Calculated properties

amorphous HfO2 covered by crystalline IrRe
functional: r²SCAN with HSE06 band edges
remark: a learned potential made the glass; doubtful
ΦBp: 3.367 eV

cubic Mg2Sn(111) on an α-SnWO4(010) substrate
functional: r²SCAN+rVV10 with HSE06 band edges
valence band discontinuity ΔEv (positive if higher in Mg2Sn): 1.64 eV
conduction band discontinuity ΔEc (positive if higher in Mg2Sn): -0.09 eV

trigonal CdAs2O6(10-12) on a Ruddlesden-Popper Ba2ZrS4(001) substrate
functional: r²SCAN+rVV10 with HSE06 band edges
valence band discontinuity ΔEv (positive if higher in CdAs2O6): -1.93 eV
conduction band discontinuity ΔEc (positive if higher in CdAs2O6): 0.93 eV

film of W(110) on TaN-terminated ε-Fe2N-type Ta2N(−12−11)
functional: r²SCAN+rVV10
work of separation W_sep: 4.82 J m⁻²
min(W_sep, 2γ_metal): 4.82 J m⁻²
Young's contact angle: 77 degrees
interfacial separation: 2.28 Å

Ti5Ge3/c-BN(110) Schottky contact
functional: r²SCAN with HSE06 band edges
remark: this method failed its lab check
ΦBn: 3.21 eV
ΦBp: 2.57 eV

Au3Cu/ZnO(10-10) Schottky contact
functional: r²SCAN with HSE06 band edges
remark: this method failed its lab check
ΦBn: 0.59 eV
ΦBp: 1.91 eV

amorphous ZrO2 covered by PbTi
functional: r²SCAN
remark: a learned potential made the glass; this method failed a lab check: effective work function on HfO₂
Φm,eff: 3.887 eV

hexagonal WN(10-10)/monoclinic BiS2(10-1) interface
functional: r²SCAN+rVV10 with HSE06 band edges
remark: this method failed a lab check: a barrier's change between two metals on one substrate
ΦBp: 1.26 eV

Pm-3m ZrIr3(100) on Pnma CaZrO3(010)
functional: r²SCAN+rVV10
shortest nearest-neighbor distance across the interface: 2.06 Å
interface dipole potential step ΔV: 0.88 eV

A-type Nd2O3(0001) on a monoclinic Ag2SiS3(10-1) substrate
functional: r²SCAN+rVV10 with HSE06 band edges
remark: 4f levels left out
valence band discontinuity ΔEv (positive if higher in Nd2O3): 0.00 eV
conduction band discontinuity ΔEc (positive if higher in Nd2O3): 2.76 eV

P in place of Si at the interface of Sc3Si5(11-20) on Si(001), 1.12×10¹⁴ per cm²
functional: r²SCAN
remark: an idealized interface; this method failed its lab check
segregation energy relative to bulk silicon: -1.21 eV
segregation energy from bulk Sc3Si5: -0.48 eV
dopant energy difference (Sc3Si5 interior minus Si interior): -0.72 eV
ΔΦBn (doped − undoped): 0.06 eV

MgS0.0625Se0.9375/In0.5625Ga0.4375As on In0.5625Ga0.4375As(110)
functional: HSE06+SOC
valence band discontinuity ΔEv (positive if higher in MgS0.0625Se0.9375): -1.910 eV
theoretical bandgap of MgS0.0625Se0.9375: 3.553 eV
theoretical bandgap of In0.5625Ga0.4375As: 0.599 eV